- the aqueous conversion of [TeCl3(OH)(H2O)] (distorted square pyramidal, singlet) to [TeCl3(OH)(H2O)2] (octahedral, singlet), balanced by liquid water: PBE0-D3(BJ)/SMD//B3LYP-D4 with no outer waters (remark: not checked against measurements) Gibbs energy change under standard-state conditions at 25 °C 10.1 kJ/mol
- aqueous conversion of [Al(HO2)2(H2O)4]⁺ (octahedral, singlet, ligand bound by 2 O, protonated at O ×2) to [Al(HO2)2(H2O)3]⁺ (trigonal bipyramidal, singlet, ligand bound by 2 O, protonated at O ×2), balanced by liquid water; ligand, in any protonation state: peroxide: PBE0-D3(BJ)/SMD//B3LYP-D4 with no outer waters (remark: not checked against measurements) Gibbs energy change under standard-state conditions at 25 °C 13.2 kJ/mol
- the aqueous conversion of [Cu(C2H2N3)(H2O)4]⁺ (square pyramidal, doublet, ligand bound by 1 ring N) to [Cu(C2H2N3)(H2O)5]⁺ (octahedral, doublet, ligand bound by 1 ring N), balanced by liquid water; ligand, in any protonation state: 1,2,3-triazole: ωB97M-V/SMD//B3LYP-D4 with no outer waters (remark: not checked against measurements) Gibbs energy change under standard-state conditions at 25 °C 0.7 kJ/mol
- aqueous conversion of [Zn(C2H3O2)(H2O)5]⁺ (octahedral, singlet, ligand bound by 1 carboxyl O) to [Zn(C2H3O2)(H2O)4]⁺ (octahedral, singlet, ligand bound by 2 carboxyl O), balanced by liquid water; ligand, in any protonation state: acetate: LC-ωPBE-D3(BJ)/SMD//B3LYP-D4 with no outer waters (remark: not checked against measurements) Gibbs energy change under standard-state conditions at 25 °C -0.1 kJ/mol